Simulation summary

Q: What does HSE06 on r2SCAN geometries give for an O atom (bonded to 1 In and 2 Ga; 3.60 Å from the defect) at interstitial H (charge -1; as H on metal; nearest metals In at 1.8 Å, Ga at 2.9 Å, Ga at 3.0 Å, Ga at 3.2 Å and Ga at 3.3 Å) in amorphous In-Ga oxide (In:Ga = 1:1) (remark: such values missed their lab check; a learned potential made the glass; usually not the lowest form at this charge)?
A: The nuclear quadrupole coupling constant C_Q of ¹⁷O is 5.77 MHz.